Computed values

* H$_3$Na$_3$SSe$_2$ [No. 156]: DFT-r2SCAN energy of formation -0.74 eV/atom